First-principles data

HSE06 hybrid DFT run on BaY2O4 in Pnma, oxygen vacancy (VO), on the 4c site with fractional coordinates (0.07, 0.25, 0.57) (remark: further charges may be stable) finished: spectral width of the emission at T = 300 K (h⁺ capture, initial q = +1) = 0.58 eV
r²SCAN+rVV10 with HSE06 band edges run on Ag2SnTeS2 in Imm2, Ag vacancy, in the growth that favours it most finished: formation energy (E_F = E_g/2) = 0.54 eV
HSE06 hybrid DFT run on Ag2InGaTe4 in I-4, hydrogen interstitial defect (H(i)) finished: (1−/1+) CTL above the VBM = 0.76 eV, (1−/1+) CTL below the CBM = 0.37 eV
DD-RSH-CAM run on cubic spinel ZnIn2O4, oxygen vacancy (VO) (remark: further charges may be stable) finished: (1+/2+) CTL above the VBM = 3.17 eV, (1+/2+) CTL below the CBM = 1.00 eV, (0/1+) CTL above the VBM = 3.51 eV, (0/1+) CTL below the CBM = 0.66 eV
r²SCAN with HSE06 band edges run on Ga27As26N in P1, Si on Ga's site, site 1a at 0.26 0.52 0.93 finished: (0/1+) CTL above the VBM = 1.06 eV, (0/1+) CTL below the CBM = 0.01 eV
r²SCAN with HSE06 band edges run on Rb4ThMo4O16 in C2/c, Th on Rb's site, site 8f at 0.11 0.25 0.21, in the growth that favours it most (remark: further charges may be stable) finished: formation energy (charge +3, Fermi level at VBM) = -7.71 eV, formation energy (charge +2, Fermi level at VBM) = -4.10 eV, formation energy (charge +1, Fermi level at VBM) = -0.34 eV, formation energy (charge 0, Fermi level at VBM) = 3.99 eV
r2SCAN meta-GGA run on Ta8CN7 in Fm-3m, (111) surface, top layer 4 Ta, then CN3 finished: vacuum work function = 5.0 eV
r2SCAN meta-GGA run on Pr4NS3Cl3 in P6_3mc, (21-30) surface, top layer Cl (out of SCl), then SCl (out of PrNSCl), half a layer of Pr, half a layer of Pr, SCl, half a layer of Pr, PrN (out of PrNSCl), S (out of SCl) and SCl, from the bulk band edges (remark: 4f levels left out) finished: ionization potential (IP) = 6.0 eV